First-principles data

Within r2SCAN+rVV10, a free-standing (100) film of 8 cation layers cut from polar orthorhombic (Pca21) ZrO2 (polar axis c, with 2 H2O taken up on each face per 26 Å² cell) (remark: not checked against measurements) is found to have a film-center polar displacement along the bulk polar direction divided by the bulk polar displacement of 97 %, a magnitude of the in-plane cation–anion polar displacement at the film center of 0.282 Å and a mid-film cation–anion polar displacement (out-of-plane magnitude) of 0.000 Å. a freestanding HfO₂ membrane with (111) faces and 5 cation layers, derived from the polar oIII polymorph (Pca2_1) (polar axis: c, adsorbed H₂O: 6 per face, cell area: 45 Å²) was studied in r2SCAN+rVV10 (remark: not checked against measurements), where its film-center polar displacement along the bulk polar direction divided by the bulk polar displacement equals 74 %, its magnitude of the in-plane cation–anion polar displacement at the film center equals 0.216 Å and its cation off-centring towards the positive face, measured relative to the anions at the film centre equals 0.066 Å. Within r2SCAN+rVV10, a freestanding Hf₀.₅Zr₀.₅O₂ membrane with (111) faces and 5 cation layers, derived from the polar oIII polymorph (Pca2_1) (polar axis: c, ordering: alternate Hf and Zr planes, adsorbates: none) (remark: not checked against measurements) is found to have a film-center polar displacement along the bulk polar direction divided by the bulk polar displacement of 77 %, a magnitude of the in-plane cation–anion polar displacement at the film center of 0.223 Å and a cation off-centring towards the positive face, measured relative to the anions at the film centre of 0.063 Å.